ωB97X-D3(BJ) predicts that the gas-phase abstraction pathway from RuCl2(CO)3 + H to RuCl(CO)3 + HCl has a Hirshfeld partial charge on the Ru atom of the first product of 0.29 e, a length of the newly formed H–Cl bond in the second product of 1.28 angstrom and a Mayer bond index for the H-Cl bond formed in the second product of 0.99. ωB97X-D3(BJ) gives the gas-phase abstraction Ru(EtCp)2 + H → Ru(cyclo[C(CH2CH2)CHCHCHCH])(EtCp) + H2 a Hirshfeld partial charge on the Ru atom of the first product of 0.29 e, a d(H–H) of the new bond in the second product of 0.76 angstrom and a Mayer bond order of the newly formed hydrogen–hydrogen bond in the second product of 1.00.